Calculated properties

formula	symmetry	system	expt.	method	remark	result
Ba6Sr2MgCa3	Imm2	+1.5% uniaxial deformation along [100]	-	HSE06	-	volume 54.3 Å³ per atom
Na2Li2CaP2	R-3m	-	-	r2SCAN	-	static dielectric constant 14.0
SrAuZnSi2	I-4m2	-	-	PBEsol	-	elastic constant C33 167.6 GPa; elastic constant C44 60.10 GPa; Drude plasma energy (mean over directions) 4.869 eV; Drude plasma energy (in the basal plane) 5.165 eV; Drude plasma energy (along c) 4.217 eV; resistivity times mean free path, ρλ (mean over directions) 18.59 10⁻¹⁶ Ω m²
zincblende cadmium(II) sulfide	-	+1.5% uniaxial deformation along [111]	-	PBEsol	-	energy relative to the unstrained cell 1.187 meV/atom; uniaxial stress, positive in tension 1.051 GPa
TaMnIr2	I-4m2	-	-	PBEsol	not the ground state	elastic constant C12 257.1 GPa; elastic constant C13 179.5 GPa; elastic constant C33 378.3 GPa; elastic constant C44 148.0 GPa; largest spin moment on one atom 2.265 μB; Poisson's ratio (Hill average) 0.291
VPd2Pt	P4/mmm	under biaxial strain of -1.6% in the (100) plane	-	r2SCAN	-	net magnetic moment 0.34 μB per atom
delafossite copper(I) aluminate	R-3m	under biaxial strain of +1% in the (10-10) plane	unstrained CuAlO2 (delafossite, R-3m): thermal conductivity = 3.5 W/(m K) (298 K, bulk material), thermal conductivity = 3.5 W/(m K) (298 K)	PBEsol	-	lowest optical phonon at the zone centre (negative if imaginary) 155.1 cm⁻¹; mean lattice thermal conductivity at 300 K 56.06 W/(m K); lattice thermal conductivity across the c axis at 300 K 49.76 W/(m K); lattice thermal conductivity along the c axis at 300 K 68.67 W/(m K); mean lattice thermal conductivity at 300 K with a single isotope of each element 56.85 W/(m K)
WAlO4	C2/m	+1% (010) biaxial strain, out-of-plane dimension fixed	-	HSE06	-	mean distance to the nearest neighbour 1.916 Å; shortest distance from W to its first shell of neighbours 1.914 Å; longest distance from W to its first shell of neighbours 2.025 Å
CrSe2	Pa-3	-	-	PBEsol	-	net magnetic moment 0.70 μB per atom
ZrTa2MoSi2	Cm	-	-	PBEsol	-	longitudinal speed of sound in a polycrystal 5.813 km/s; transverse speed of sound in a polycrystal 3.268 km/s; elastic Debye temperature 429.4 K
TiHf2NbC2	Pm	-	-	r2SCAN+rVV10	-	density of states within about 0.2 eV of the Fermi level 0.586 states/eV per atom
In3GaP4	P-4m2	-	-	r2SCAN	-	lowest optical phonon at the zone centre (negative if imaginary) 62.13 cm⁻¹; mean lattice thermal conductivity at 300 K 40.46 W/(m K); lattice thermal conductivity across the c axis at 300 K 42.76 W/(m K); lattice thermal conductivity along the c axis at 300 K 35.86 W/(m K); mean lattice thermal conductivity at 300 K with a single isotope of each element 41.20 W/(m K)
Be4Se3O	P-43m	+2% uniaxial strain along [110], other dimensions held	-	r2SCAN	-	static dielectric constant 10.7
AlBN2	P-4m2	under biaxial strain of +0.75% in the (110) plane	-	PBEsol	-	energy relative to the unstrained cell 1.198 meV/atom; mean in-plane stress, positive in tension 3.318 GPa
barium zinc oxide (BaZnO2)	Cmcm	external pressure of 15 GPa	-	PBEsol+D3	-	theoretical band gap 2.71 eV
Zr2Al	I4/mcm	with the lattice vectors of Zr2Si	-	LDA	-	density of states within about 0.2 eV of the Fermi level 0.963 states/eV per atom